Computed values

DFT-r2SCAN run on KSi2N3 (space group Cmc21) finished: effective mass of electrons = 0.67 m0
DFT-HSE06 run on YHBrCl (space group P-6m2) finished: computed band gap Eg = 4.89 eV